Calculated properties

Task: estimate the PBE0-D3(BJ)/SMD//B3LYP-D4 result for aqueous Si–Si oxidation with ClO⁻ as the oxidant at the SiHF-Si edge unit of a Si(100) cluster model (ten-atom Si cage, dangling bonds saturated with hydrogen) (3 further explicit waters, etchant at 1 mol/L, multistep oxidation) (remark: this method missed its lab check).
Answer: G_rel of the reactant complex (RC) at 25 °C, with the infinitely separated reactants set to zero 36.5 kJ/mol, G_rel of the 1st TS (forming Si–O bond, 25 °C, zero at separated reactants) 44.9 kJ/mol, ΔG(INT) vs. separated reactants (adduct, 25 °C) 2.8 kJ/mol, Gibbs energy of the second transition state relative to the separated reactants (Si-O forms, Si-Si breaks and O-Cl breaks, 25 °C) 20.2 kJ/mol and product-complex free energy at 25 °C, referenced to the free reactants -431.6 kJ/mol

Q: What does LAK on r2SCAN geometries give for an O atom (bonded to 4 In at 2.18 to 2.31 Å) in amorphous InGaO_x (In/Ga = 1/2) (defect-free, quenched sample 8) (remark: such values missed their lab check; a learned potential made the glass)?
A: The nuclear quadrupole coupling constant C_Q of ¹⁷O is 4.39 MHz.

Task: estimate the PBEsol on HSE06 geometries result for a Mg–O defect pair (Mg_Ga–O_P) in zinc blende GaP (F-43m) (charge -1, spin 1/2, about Cs symmetry, nucleus: P with 4 Ga at 2.35 to 2.37 Å, 2.36 Å from the atom with the most spin, mean of 2 alike).
Answer: site spin magnetisation (Voronoi-cell integration) 0.061 electrons

Q: What does binary-encounter-Bethe (BEB) theory on G0W0 levels//ωB97X-D3(BJ) give for gaseous Al(MeCp) (name: (methylcyclopentadienyl)aluminium) (remark: not checked against measurements)?
A: The electron energy at the ionization cross section maximum is 64 eV.

Q: What does r2SCAN+rVV10 give for single Pb atom on unsupported 1H-phase MoTe2 monolayer with one substitutional O at an upper-face Te site (remark: not checked against measurements; the saddle is unconfirmed; assumes that the spin changes freely)?
A: The ΔE‡ for downward passage through the sheet, relative to the landing site on the upper face is 2.95 eV and the energy barrier for penetration through the sheet from below, measured from the landing site is 2.62 eV.

Task: estimate the PBEsol ΔSCF on r2SCAN+rVV10 geometries result for a C atom (bonded to O and 2 Co; one of 2 alike) of gaseous dicobalt octacarbonyl (Co2(CO)8) (isolated molecule).
Answer: C 1s CEBE (vs. vacuum, calibrated to one measured line) 293.39 eV and ΔBE(C 1s) vs. gas-phase CH4 (reference C bonded to 4 H) 2.55 eV

Task: estimate the r2SCAN ΔSCF result for a Ba–N defect pair (Ba_Hf–N_O) in monoclinic HfO2 (charge +3, on the O site with 3 Hf at 2.04 to 2.14 Å, atom: O with 1 N at 1.26 Å, 2 Hf at 2.21 to 2.66 Å and 1 Ba at 2.50 Å, 1.3 Å from the defect) (remark: such values missed their lab check).
Answer: initial-state contribution to the O 1s core-level shift relative to the same site in the perfect crystal 4.64 eV

Task: estimate the TASK result for N-on-O substitution close to the Al2O3/Al0.25Ga0.75N(0001) heterointerface (4.7 Å into the amorphous Al2O3 from interface 1, the Ga face, (0001), of Al0.25Ga0.75N against Al2O3, at a site bonded to 3 Al) (remark: one site in one model; the glass itself may hold the carrier; includes a wider rearrangement of the stack; the same calculation in HSE06 missed its lab check).
Answer: defect transition level (+2/0) above EV of Al0.25Ga0.75N 0.25 eV

Q: What does TASK on r2SCAN geometries give for carbon-doped GaAlAs2 (P-4m2) containing 3.4×10²⁰ cm⁻³ of substitutional C_Ga (3.12% of that sublattice) (ordered alloy, periodic array of neutral dopants, at the undoped r2SCAN lattice, no spin-orbit coupling) (remark: not checked against measurements; the conduction band edge is ill-defined)?
A: The majority-spin energy shift due to doping of the lowest-lying state of the split conduction band bottom is -1.086 eV, the spectral weight carried by the lowest component of the split majority-spin conduction band edge is 11 %, the energy shift upon doping of the second-lowest majority-spin level of the split conduction band minimum is -0.057 eV, the majority-spin weight of the second-lowest level split from the CBM is 45 %, the doping-induced energy shift of the 3rd-lowest sublevel of the split conduction band edge, majority spin is 0.097 eV and the share of spectral weight in the third-lowest sublevel of the split CBM, majority spin is 26 %.

Q: What does B3LYP-D4/C-PCM give for the first intermediate in the aqueous cleavage of the Ge-Ge bond of GeH(GeH3)(OH)-GeH3 (a cluster model of germanium) by water (helped by NH3) (3 further explicit waters, etchant at 1 mol/L, associative path; at this point: adduct)?
A: The Ge–Ge distance to the leaving group is 2.441 Å.

Q: What does r²SCAN give for Hf solute in Ti5Si3 (P63/mcm) (rich limits set by the pure elements or spontaneous vacancies, ignoring other compounds) (remark: this method missed its lab check; this route is in doubt)?
A: The equilibrium activation energy Q for diffusion via Ti vacancies in the Ti-rich limit, measured from its lowest-energy site is 5.77 eV and the equilibrium activation energy for diffusion by the Ti vacancy mechanism, relative to its most stable site (Si-rich limit) is 4.47 eV.

Q: What does LAK on r2SCAN geometries give for an O atom (bonded to 2 Ga and 1 Zn; 3.90 Å from the defect) at interstitial H (charge -1; as H on metal; nearest metals Ga at 1.7 Å, Zn at 1.8 Å, Ga at 2.2 Å, Zn at 3.0 Å and Ga at 3.1 Å) in amorphous GaZnO_x (Ga/Zn = 2/1) (remark: such values missed their lab check; a learned potential made the glass; usually not the lowest form at this charge; the sign means little, as η is near 1)?
A: The nuclear quadrupole coupling constant C_Q of ¹⁷O is -4.39 MHz.